First-principles data

compound & space group & case & functional & remark & result \\
\hline
InGaN$_2$ & R3m, No. 160 & - & GGA-PBEsol & - & atomic volume 13.4 Å³/atom \\
NaBi$_2$TaO$_6$ & R3, No. 146 & - & r²SCAN & - & average electron effective mass 0.99 m_0 \\
HfPt$_3$S$_3$Se$_5$ & Pm, No. 6 & - & r²SCAN & doubtful: it includes the strain energy of another functional's geometry & heat of formation -0.72 eV per atom \\
ZnN6 & C2 & -1.6% biaxial strain in the (001) plane & MS1 & - & computed direct band gap 3.869 eV \\
ZrTe$_2$S & P2$_1$/m, No. 11 & fixed TiTe$_2$S cell & vdW-DF-cx & - & D(E) averaged from about 0.2 eV below to about 0.2 eV above E$_F$ 0.203 states/eV per atom \\
V$_5$Ru & Cmmm, No. 65 & - & SevenNet-0 (machine-learned potential) & doubtful: it relaxed to a cell whose proportions differ from the given one's by over 8% & atomic volume 13.4 Å³/atom \\
Cr$_2$Tl & I4/mmm, No. 139 & - & r²SCAN & - & atomic volume 14.9 Å³/atom \\
Be$_2$Hg$_2$ZnS$_5$ & I$\bar{4}$m2, No. 119 & - & r²SCAN & - & atomic volume 19.6 Å³/atom \\
TaTiHf2Nb2Si4 & P2/m & - & GGA-PBEsol & - & bulk elastic modulus 183 GPa \\
GaAg$_3$ & Pm$\bar{3}$m, No. 221 & - & rSCAN & - & computed energy band gap 0.00 eV \\
VSeBr & P2$_1$/m, No. 11 & - & MN15-L & - & maximum atom-resolved spin moment 2.181 μ_B \\
In$_3$As$_2$ & P$\bar{3}$m1, No. 164 & - & r²SCAN & - & atomic volume 26.6 Å³/atom \\
MnZn$_3$Se$_4$ & P$\bar{4}$2m, No. 111 & - & GGA-PBEsol & - & bulk elastic modulus 62 GPa \\
Ag2CdTiS2Te2 & Fmm2 & - & rev-vdW-DF2 & without LO-TO splitting & highest-frequency Γ mode without LO–TO splitting 392 cm-1 \\
Cs$_2$Na$_3$LiF$_6$ & C2, No. 5 & - & r²SCAN+D3(BJ)-ATM & - & mean high-frequency relative permittivity 2.126; n$_{avg}$ (long-wavelength limit, mean over directions) 1.458 \\
hexagonal-diamond Ge & P63/mmc & -3% uniaxial strain along [1-100] & GGA-PBEsol & - & computed energy band gap 0.00 eV \\
KSnAlF$_6$ & P1, No. 1 & - & PET-MAD-S 1.6+D3(BJ) (machine-learned potential) & doubtful & atomic volume 13.5 Å³/atom \\
K$_4$Na$_2$PAs & P$\bar{6}$m2, No. 187 & - & PET-MAD-S 1.6 (machine-learned potential) & - & atomic volume 31.4 Å³/atom \\
MnPtNi$_4$ & Cmmm, No. 65 & +0.75% uniaxial strain parallel to [100] & SevenNet-l3i5 (machine-learned potential) & without LO-TO splitting & highest-frequency Γ mode without LO–TO splitting 242 cm-1 \\
MgGeN2 & R-3m & - & WC & - & hole conductivity effective mass (directional harmonic mean) 0.691 m_0 \\
ScNbO4 & I41/a & - & GGA-PBEsol & without LO-TO splitting & highest-frequency Γ mode without LO–TO splitting 775 cm-1 \\
Hf$_5$Cd & P4/mmm, No. 123 & +2% uniaxial strain parallel to [100] & SevenNet-l3i5 (machine-learned potential) & - & total energy per atom referenced to zero strain 1.546 meV atom⁻¹; uniaxial stress (tension positive) 1.087 GPa \\
Ti$_3$Co$_6$NiPt$_2$ & C2/m, No. 12 & - & MACE-MPA-0 (machine-learned potential) & - & heat of formation -0.46 eV per atom \\
V2SiMoC4 & P3m1 & -1.5% biaxial strain in the (0001) plane & HSE & - & atomic volume 11.1 Å³/atom \\